[r²SCAN+rVV10] F6 Hg1 In1 Rb1 (No. 47): bulk modulus B0 = 33 GPa
[r²SCAN+rVV10] Fe2OBr2F (P-1): mass density = 4.05 g/cc, energy relative to competing phases = 56 meV per atom, cohesive energy per atom = 4.12 eV per atom
[r²SCAN+U] Cs1 F4 V1 (No. 127): calculated minimum direct band gap = 1.73 eV
[r²SCAN+U] Ba2 Cr1 O6 Ru1 (No. 186): maximum local magnetic moment = 2.23 μB, μ_0M_s = 0.00 T, energetic preference for ferromagnetism over the lowest-lying alternative ordering = -272 meV per magnetic atom